Calculated properties

* Nb$_4$N$_3$ in I4/mmm, indium hopping between interstitial positions: PBEsol on r2SCAN geometries (remark: not checked against measurements) migration barrier (within the (001) plane) 3.04 eV, upper bound on the migration barrier (in all three dimensions) 4.03 eV, solution energy at the highest saddle (against bulk In) 10.39 eV
* bare (0001) β-Si$_3$N$_4$, N atom (in C2H8NSi; bonded to 2 C and Si, and to Si of the surface) of reacted SiH3(NMe2) (split into C2H8NSi (on N and Si) and H (on Si)), surface concentration Γ = 0.67 nm⁻²: PBEsol ΔSCF on r2SCAN+rVV10 geometries (remark: not checked against measurements; the surface is metastable, as it has a lower form; other products may be lower) core-level N 1s binding-energy shift (relative to N bonded to 2 C and Si in gaseous SiH3(NMe2)) 1.79 eV
* α-Al$_2$O$_3$ in R$\bar{3}$c, substitutional magnesium impurity at the aluminum site neighboring a substitutional yttrium impurity at the aluminum site, charge 0, spin 1/2, about C1 symmetry, nucleus: O with 4 Al at 1.86 to 1.99 Å, 2.55 Å from the atom with the most spin: HSE principal ¹⁷O hyperfine value (smallest in size) 1.92 MHz, principal ¹⁷O hyperfine value (middle in size) 1.97 MHz, principal ¹⁷O hyperfine value (largest in size) -23.4 MHz, core-polarization part of the isotropic ¹⁷O hyperfine coupling 6.82 MHz
* extra oxygen atom in an interstitial position near the boundary between HfO$_2$ (amorphous) and MoS$_2$ (monolayer), 5.5 Å into the amorphous HfO2 from interface 1, bonded to 1 Hf + 1 O at charge +1, bonded to 3 Hf at charge -2, Fermi level at the VBM of monolayer MoS2, against O2 molecules: r2SCAN+rVV10 (remark: one site in one model; includes a wider rearrangement of the stack; the defect moves or rebonds away from this site; its depth differs with its charge; not checked against measurements) formation energy (charge -1) 1.49 eV, formation energy (charge -2) 2.14 eV
* GaN(0001), with three F for every four top Ga atoms, etch step *GaF + *N + HF(g) + H2O(g) → *GaF-F + *N-H + H2O(g), where F is shared with Ga (HF splitting its H-F bond over GaF and N, with H2O as the proton's relay), at a site where one N atom starts bonded to Ga at 1.95, Ga at 1.97, Ga at 1.98, Ga at 1.99 Å, 1.05 nm² cell: ωB97M-V//r2SCAN+rVV10 (remark: not checked against measurements; a barrierless path may exist; a higher saddle may lie on the way; a lower path may exist; other bonds change too; the barrier may be largely the molecule's release from another site; the polar slab has an unscreened field; the saddle covers only a later part of the step) activation barrier (from the adsorbed state) 2.44 eV, transition-state energy (relative to the separated reactants) -0.69 eV
* Hf$_{0.5}$Zr$_{0.5}$O$_2$/SiO$_2$/Si(001), O atom (bonded to 2 Si at 1.61 to 1.65 Å with an angle of 148°; 2.2 Å from the defect's centre; 1.1 Å into the amorphous SiO2 from the Si/SiO2 interface at the channel's upper face) at an O vacancy (charge 0; 0.1 Å into the amorphous SiO2 from the Si/SiO2 interface at the channel's upper face) in a stack: HSE06 ΔSCF (remark: atoms' shifts narrowly missed their lab check; one small model of the interface) core-level O 1s binding-energy shift (relative to the same atom without the defect) -0.07 eV
* aqueous reaction of the OH⁻ ion with Sn(OH)$_3$-NHSn(OH)$_3$ (a model cluster for the oxidised surface of tin nitride) that breaks the Sn–N bond, hydrolysis reaction, 3 additional explicit waters, etchant concentration 1 mol/L: B3LYP-D4/C-PCM (remark: this method missed its lab check; the metal has fewer neighbors than in many solids, so may react far more easily than its film; the metal may hold too few waters; ωB97M-V's barriers on metals are below measured ones; forms with a further bridge, which can be much lower, were left out) Gibbs energy rise at 25 °C (between the two points that set ωB97M-V's barrier) 66.5 kJ/mol
* Ga$_2$O$_3$ in the amorphous state, O atom (bonded to 4 Ga; to 3 Ga without the defect; 3.75 Å from the defect) at an O vacancy (charge +2; the missing O was bonded to 3 Ga; nearest metals Ga at 2.2 Å, Ga at 2.5 Å, Ga at 2.5 Å, Ga at 3.0 Å and Ga at 3.6 Å): r²SCAN (remark: not checked against measurements; a learned potential made the glass; without the cell's charged background, about 0.2 eV higher per unit of positive charge; with the core hole its sign may differ) initial-state O 1s binding-energy shift (relative to its element's mean in the defect-free film) 0.50 eV, initial-state O 1s binding-energy shift (relative to the same atom without the defect) 0.23 eV
* TaB$_2$ in P6/mmm, vacancy-assisted platinum migration, substitutional on the Ta site, paired with V_Ta: PBEsol on r2SCAN geometries (remark: not checked against measurements; activation energies built on it missed their lab check) migration barrier (within the (001) plane) 5.32 eV, upper bound on the migration barrier (in all three dimensions) 7.95 eV, top of the highest hop in which the guest moves (above the lowest guest-vacancy pair) 5.32 eV
* polar orthorhombic (Pca21) ZrO2 with Na on 6.25% of the cation sites and compensating vacancies on 4.69% of the O sites, stress-free, one quasi-random Zr30Na2O61 cell, single domain, axis 1 the long one and 3 along the polarization as counted from fluorite: r2SCAN+rVV10 clamped-ion piezoelectric constant e33 0.52 C/m², internal-strain part of the piezoelectric constant e33 -1.32 C/m², clamped-ion elastic constant C33 403 GPa
* gas-phase dissociative ionization e⁻ + TeH(hmds) → Te(hmds)⁺ + H + 2 e⁻, hmds: bis(trimethylsilyl)amido: PBE0-D3(BJ)//ωB97X-D3(BJ) (remark: not checked against measurements) thermochemical threshold energy at 0 K 9.60 eV
* 4H-SiC (P63mc) with Ti on 1.56% of the C sites (7.6×10²⁰ cm⁻³), periodic array of neutral dopants, site beside 4 Si (quasi-cubic), at the undoped r2SCAN lattice, site symmetry m, no spin-orbit coupling: HSE06 on r2SCAN geometries (remark: not checked against measurements) shift of the valence band edge on doping (aligned at the host's cores) -0.089 eV, spectral weight kept by the valence band edge 86 %, share of the valence band edge on Ti 1.4 %, shift of the conduction band edge on doping (aligned at the host's cores) 0.068 eV, spectral weight kept by the conduction band edge 75 %, share of the conduction band edge on Ti 9.5 %